{"compound": "N substituting for O near the a-Al₂O₃/a-InGaZnO₄ interface", "system": "2.5 Å into the amorphous InGaZnO4 from interface 1", "method": "HISS", "remark": "one site in one model; a metastable level in HSE06; the glass itself may hold the carrier; includes a wider rearrangement of the stack; the same calculation in HSE06 missed its lab check", "Fermi level above the amorphous InGaZnO₄ VBM at which charge states +1 and 0 have equal formation energy [eV]": 2.58}
{"compound": "the aqueous cleavage of the Si-O bond of SiF2-O in the ring SiF2O(SiH2O)3 (a cluster model of SiO2) by water (helped by H3PO4)", "system": "3 further explicit waters, etchant at 1 mol/L, associative path", "method": "ωB97M-V/SMD//B3LYP-D4", "remark": "this method missed its lab check", "gas-phase electronic component of the free-energy barrier at 25 °C [kJ mol⁻¹]": -50.9, "continuum solvation contribution to the Gibbs energy of activation at 25 °C [kJ mol⁻¹]": 41.4, "ΔZPE term of the free-energy barrier ΔG‡ at 25 °C [kJ mol⁻¹]": -3.2, "thermal enthalpy correction to ΔG‡ (excluding ZPE) at 25 °C [kJ mol⁻¹]": -4.9, "−TΔS contribution to ΔG‡ at 25 °C [kJ mol⁻¹]": 71.1}
{"compound": "Σ7 (321)[-111] symmetric tilt grain boundary in bcc W", "method": "r²SCAN + Landauer transport", "remark": "this method missed its lab check", "Sharvin-corrected specific resistance [fΩ m²]": 1.17, "average electron reflection coefficient [%]": 49.3, "area-normalized Landauer conductance [×10¹⁵ S/m²]": 0.4214}
{"compound": "α-Al2O3", "space_group": "R-3c", "system": "As on O's site, in its lowest form at each charge", "method": "HSE06", "remark": "the supercell may bias an open shell's anisotropy; not checked against measurements", "Fermi level above EV at which the stable charge state changes between +1 and 0, for a hydrostatic volume change of -1.5% [eV]": 3.842, "Fermi level above EV at which the stable charge state changes between +1 and 0, for a hydrostatic volume change of +1.5% [eV]": 3.832, "CTL (+1/0) referenced to the valence band edge, -2% in-plane biaxial strain on (001) [eV]": 3.650, "CTL (+1/0) referenced to the valence band edge, +2% in-plane biaxial strain on (001) [eV]": 3.767, "CTL (+1/0) from the valence band edge at -1% strain, [100] uniaxial loading, most favourable orientation [eV]": 3.885, "CTL (+1/0) from the valence band edge at +1% strain, [100] uniaxial loading, most favourable orientation [eV]": 3.848}
{"compound": "anatase polymorph of TiO₂ with 2 Ga and 2 Ta incorporated substitutionally at Ti sites for every 8 formula units", "system": "lowest arrangement found, stress-free, space group C2/m", "method": "DD-PBE0 on r²SCAN+rVV10 geometries", "remark": "not checked against measurements", "computed Eg [eV]": 4.00}
{"compound": "α-cristobalite SiO₂(101) surface with 4.9 single silanol groups per nm²", "system": "band of the bend of OH bonded to Si (mixed with the motion of the slab's own bonds; Si-O stretch of OH bonded to Si; 2 modes per cell) at the reacting site before the step O-H* + GaMe3 → O-GaMe2* + CH4, 1.6 nm² cell", "method": "PBEsol", "remark": "not checked against measurements", "IR intensity per cell from the dynamic dipole normal to the surface [km/mol]": 11}
{"compound": "SiCl₃N(CH₃)₂* on Si-terminated PtSi(011) (setting with b < a < c)", "method": "RPBE//rev-vdW-DF2", "remark": "the same calculation in rev-vdW-DF2 missed its lab check", "E_ads (negative if bound) [eV]": 0.42, "formation energy referenced to gas-phase CH₄, NH₃, SiH₄, HCl and H₂ [eV]": 0.23}
{"compound": "cleavage of the Si–O bond by aqueous F⁻ in the SiF₃-OSiH₃ cluster model of SiO₂", "system": "3 further explicit waters, etchant at 1 mol/L, associative path", "method": "PBE0-D3(BJ)/SMD//B3LYP-D4", "remark": "this method missed its lab check", "Gibbs energy change ΔG for forming the prereaction complex from the separated reactants at 25 °C [kJ mol⁻¹]": 50.8, "Gibbs energy change from the separated reactants to the first intermediate (adduct) at 25 °C [kJ mol⁻¹]": -24.2, "ΔG of TS2 vs. separated reactants (Si–O formation, 25 °C) [kJ mol⁻¹]": -3.4, "Gibbs free energy change from the separated reactants to the second intermediate, an adduct, at 25 °C [kJ mol⁻¹]": -18.3, "ΔG‡ of TS3 (step with 3 H transfers) with respect to the separated reactants at 25 °C [kJ mol⁻¹]": 12.8, "Gibbs free energy of the third intermediate (adduct) relative to the separated reactants at 25 °C [kJ mol⁻¹]": 2.6}
{"compound": "5L-MoSe₂ (AbA BcB CaC AbA BcB)", "system": "sites lettered from the bottom, anions in capitals", "method": "r²SCAN+rVV10", "remark": "not checked against measurements", "difference in mean electrostatic potential at the atomic sites (layer 5 minus layer 4, counted from the bottom) [mV]": -55.7, "areal density of electrons transferred upward from layer 4 to layer 5 [×10¹² cm⁻²]": 1.57}
{"compound": "O vacancy holding two H in amorphous Ga-Zn oxide (Ga:Zn = 1:1)", "system": "Fermi level at the conduction band minimum, against ½O2 and ½H2", "method": "DD-PBE0", "remark": "a learned potential made the glass; not checked against measurements", "standard deviation of the site-dependent formation energy for the charge state q = +2 [eV]": 0.57, "standard deviation of the site-dependent formation energy for the charge state q = 0 [eV]": 0.41}
{"compound": "amorphous In-Ga-O with In:Ga = 1:1", "system": "O atom (neighbours Ga at 1.84 Å (which has 4 O), Ga at 2.01 Å (5 O), In at 2.08 Å (6 O); 2.77 Å from the defect) at an O vacancy (charge +2; the missing O was bonded to 2 In and 1 Ga; nearest metals In at 2.1 Å, In at 2.4 Å, Ga at 2.6 Å, Ga at 3.6 Å and In at 3.7 Å), 1 eV broadening, energy scale calibrated to ZnO's measured peak", "method": "r²SCAN with half a core hole", "remark": "not checked against measurements; a learned potential made the glass; includes a lasting rearrangement of the glass", "σ_peak (O K-edge absorption, 1st of 3 peaks) [Mb]": 1.06, "oxygen K-edge photoabsorption cross section at peak 2 of 3 [Mb]": 1.10, "O K-edge absorption cross section at the 3rd of 3 peaks [Mb]": 0.55}
{"compound": "aqueous-phase Ge–O bond scission by HF + H₃O⁺ in the GeO₂ model cluster GeCl₃-OGeH₃", "system": "3 further explicit waters, etchant at 1 mol/L, its parts already together, associative path", "method": "ωB97M-V/SMD//B3LYP-D4", "remark": "this method missed its lab check", "free energy of the fourth transition state (Ge–O bond breaking with hydrogen transfer) with respect to the isolated reactants at 25 °C [kJ mol⁻¹]": 41.2, "Gibbs free energy of the product complex relative to the separated reactants at 25 °C [kJ mol⁻¹]": 30.5}
{"compound": "the gas-phase silylation TaF5 + Si2Cl6 → Ta(SiCl3)F4 + SiCl3F", "method": "PW6B95-D3(BJ)//ωB97X-D3(BJ)", "remark": "not checked against measurements", "enthalpy change from reactants to products at 298 K [kJ mol⁻¹]": 32.8}
{"compound": "wurtzite ZnO doped with 50% Mg on the cation sites", "system": "(0001) film at +1% biaxial strain, one quasi-random Zn24Mg24O48 cell", "method": "r2SCAN", "remark": "not checked against measurements", "longitudinal wave velocity along the c axis at constant electric displacement [km/s]": 6.82}
{"compound": "*CF₂O → *CF₂ + *O over Ir(211)", "method": "optB88-vdW//rev-vdW-DF2", "remark": "not checked against measurements", "reaction energy relative to isolated adsorbed species, without coadsorbate interactions [eV]": -0.55}
{"compound": "a-InGaZnO (In:Ga:Zn = 1:3:2)", "system": "Ga atom (with a share of the trapped electrons; neighbours O at 1.91, 1.92 and 1.95 Å; nearest metal Zn at 2.37 Å; 2.94 Å from the defect) at interstitial H (charge -1; as a hydroxyl; nearest metals Ga at 2.3 Å, Zn at 2.5 Å, Ga at 2.8 Å, Zn at 2.8 Å and Ga at 2.9 Å)", "method": "HSE06 on r²SCAN geometries", "remark": "such values missed their lab check; a learned potential made the glass; metals trap two of the electrons, and in HSE06 such forms are almost never as stable as charge +1", "C_Q(⁷¹Ga) [MHz]": -27.8, "asymmetry ηQ of the quadrupole coupling tensor": 0.03}
{"compound": "Be/Hf co-substituted wurtzite AlN with cation-site fractions of 16.7% Be and 16.7% Hf", "system": "stress-free, one quasi-random Al32Be8Hf8N48 cell, lowest unconstrained path found for polarization reversal in 48 formula units", "method": "PBEsol", "remark": "not checked against measurements", "ΔEsw (switching barrier) [meV per formula unit]": 41.6}
{"compound": "the aqueous oxidation of the Ge-S bond of GeH2(OH)-SGeH3 (a cluster model of GeS2) by H2O2", "system": "3 further explicit waters, etchant at 1 mol/L, multistep oxidation", "method": "PBE0-D3(BJ)/SMD//B3LYP-D4", "remark": "this method missed its lab check", "Gibbs energy change ΔG for forming the prereaction complex from the separated reactants at 25 °C [kJ mol⁻¹]": 19.8, "Gibbs energy of the first transition state relative to the separated reactants (S-O forms, O-O breaks and 2 H transfers, 25 °C) [kJ/mol]": 135.2, "Gibbs energy of the first intermediate relative to the separated reactants (with the bond whole after the oxidant has split, 25 °C) [kJ/mol]": -77.9, "TS2 free energy vs. free reactants (2 H transfers, 25 °C) [kJ mol⁻¹]": -83.0, "Gibbs energy of the second intermediate relative to the separated reactants (with the bond whole after the oxidant has split, 25 °C) [kJ/mol]": -117.1, "Gibbs energy of the third intermediate relative to the separated reactants (adduct after the oxidant has split, 25 °C) [kJ/mol]": -104.9}
{"compound": "polar orthorhombic (Pca21) Hf₀.₅Zr₀.₅O₂", "system": "(001) film at -3% biaxial strain, one quasi-random Hf16Zr16O64 cell", "method": "HSE06 on r²SCAN+rVV10 geometries", "remark": "not checked against measurements", "computed Eg [eV]": 5.65}
{"compound": "Si(100)-(2×1), with one H on each dimer atom", "system": "reaction Si-H* + SiH3Me → Si-SiH2Me* + H2 (SiH3Me = methylsilane), 1.18 nm² cell", "method": "HSE06-D3(BJ)//r²SCAN+rVV10", "remark": "not checked against measurements", "energy of the adsorbed products relative to the separated reactants [eV]": -0.39, "reaction energy to the fully separated products, referenced to the separated reactants [eV]": -0.32, "ΔE_des (gaseous product) [eV]": 0.07}
{"compound": "adsorbate-free Co(0001) surface", "system": "ordered monolayer of the alkyne C14H26 (R-C≡CH → RCC* + ½ H2, R = dodecyl), 3.81 molecules per nm², 1 per cell", "method": "BEEF-vdW on rev-vdW-DF2 geometries", "remark": "not checked against measurements; uncertain by about 0.2 μB", "spin moment of the ferromagnetic slab after coating minus that before [μB per molecule]": -1.1}
{"compound": "[Fe(C₂H₃N₃)(H₂O)₅]³⁺(aq) + C₂H₃N₃(aq) ⇌ [Fe(C₂H₃N₃)₂(H₂O)₄]³⁺(aq) + H₂O", "system": "ligand, in any protonation state: 1,2,4-triazole", "method": "r²SCAN-D4/SMD//B3LYP-D4 with 12 explicit outer waters", "remark": "the same calculation in ωB97M-V/SMD missed its lab check; the method's mean absolute error on like measurements is 1.9 log units", "log K for binding at 25 °C": -0.6}
{"compound": "H:Si₀.₅Ge₀.₅(100)-(2×1) with both atoms of every dimer singly H-terminated", "system": "C atom (in C4H10Al; bonded to 3 H and C; one of 2 alike) of reacted AlEt3 (split into C4H10Al (on Ge) and C2H5 (on Si)), coverage 0.82 per nm²", "method": "r²SCAN+rVV10", "remark": "one random arrangement of the alloy; other products may be lower", "C-H bond distance [angstrom]": 1.09, "bond length d(C-C) [angstrom]": 1.54, "height relative to the topmost heavy atom of the surface before adsorption [angstrom]": 3.4}
{"compound": "amorphous InGaZnO₄ cooled from the melt at 270 K/ps", "system": "O atom (bonded to 3 In and 1 Zn; 3.07 Å from the defect) at an O vacancy (charge 0; the missing O was bonded to 2 In, 1 Ga and 1 Zn; nearest metals Ga at 1.6 Å, In at 1.9 Å, Zn at 2.0 Å, In at 2.3 Å and In at 3.6 Å)", "method": "r2SCAN", "remark": "not checked against measurements; a learned potential made the glass; with the core hole its sign may differ", "initial-state O 1s core-level shift (CLS) from the mean O binding energy in the defect-free film [eV]": -0.22, "O 1s binding energy shift in the initial-state approximation, relative to the same atom without the defect [eV]": 0.16}
{"compound": "Ru(0001) (clean surface)", "system": "tetrakis(tert-butoxo)hafnium adsorbed on a full inhibitor layer of ethanol (bound by EtOH → C2H5O* + ½ H2; 5.7 per nm²), less one molecule per cell,, 1.57 nm² cell", "method": "r²SCAN+rVV10", "remark": "not checked against measurements", "E_ads of the molecule (negative = bound) [eV]": -0.91}
{"compound": "Zr-substituted Pca2₁ HfO₂, 75% of cation sites", "system": "stress-free, one quasi-random Zr24Hf8O64 cell, uniform polarization reversal with oxygen crossing the cation planes, through Pbcm", "method": "r2SCAN", "remark": "not checked against measurements", "ΔEsw (switching barrier) [meV per formula unit]": 151.7, "relative energy of the reversed state (initial state = 0, dopants not redistributed) [meV per formula unit]": 0.0, "spontaneous polarization Ps (half the switched charge along c) [μC/cm²]": 68.1}
{"compound": "the Σ3 (441)/(225)[1-10] asymmetric tilt grain boundary in CsCl-type RuAl", "method": "RPBE", "remark": "not checked against measurements", "γGB [J m-2]": 1.396}
{"compound": "monoclinic HfO2", "space_group": "P21/c", "system": "interstitial N next to interstitial N, charge +1, spin 1/2, about C1 symmetry, nucleus: Hf with 7 O at 2.08 to 2.30 Å and 1 N at 2.39 Å, 3.27 Å from the atom with the most spin", "method": "HSE06", "remark": "this charge is never the stable one", "spin density integrated over the atom's Voronoi cell [electrons]": 0.017, "site-projected net spin of p character (PAW sphere) [electrons]": 0.001, "atomic d spin population ρd (PAW sphere) [electrons]": 0.015}
{"compound": "Rh", "space_group": "Fm3̄m", "system": "C diffusing interstitially", "method": "PBEsol + harmonic transition-state theory on rescaled r²SCAN geometries and vibrations", "remark": "the same calculation in r2SCAN missed its lab check on diffusivities", "log₁₀ D (D in m²/s) at 100 °C": -31.3, "log₁₀ D (D in m²/s) at 400 °C": -20.1, "log₁₀ D (D in m²/s) at 800 °C": -14.9, "activation energy for diffusion from the Arrhenius slope at 400 °C [eV]": 1.86, "log10 D0 (D0 in m²/s, T = 400 °C)": -6.2}
{"compound": "a-Si:H with 10 at.% H (H₁₂Si₁₀₈ model)", "system": "reaction Si-H + H2O → Si-OH + H2 of one molecule with one Si-H bond, at one 1.5 Å bond picked for a low transition state, with the attacked Si bonded to H at 1.50, Si at 2.30, Si at 2.32 and Si at 2.32 Å, and the leaving H to 1 Si, in the product", "method": "r²SCAN+rVV10", "remark": "a learned potential made the glass", "q_Bader(attacked Si) [e]": 1.03, "atoms-in-molecules (AIM) net charge of the molecule's oxygen [e]": -1.47}
{"compound": "4H-SiC", "space_group": "P6₃mc", "system": "Gd-on-Si substitution (GdSi), 4H polytype, quasi-cubic (k) Si site, charge -1, no free-carrier scattering, averaged over directions", "method": "HSE06 (partly with r²SCAN force constants) + T-matrix and Boltzmann transport", "remark": "the same calculation in r2SCAN missed its lab check on dopants that give free carriers; the defect's scattering is probably a little low; rough, as it's largely extrapolated to long waves; from a small supercell, whose images affect the defect strongly", "phonon thermal conductivity at 300 K and a defect density of 1 × 10²¹ cm⁻³ [W/mK]": 37.3}
{"compound": "peroxide center from intrinsic hole trapping (q = +2) in amorphous indium-gallium-zinc oxide with a metal atom ratio of 2:3:1", "system": "on atoms within a few Å of an O site at the top of the valence band, originally bonded to Ga at 1.86 Å, Zn at 1.88 Å, In at 2.06 Å, Fermi level at the conduction band minimum, against the perfect film", "method": "HSE06", "remark": "a learned potential made the glass; not checked against measurements, and a related check on crystals missed; one site in one model; includes a lasting rearrangement of the glass", "defect formation energy, q = +2 [eV]": 3.84}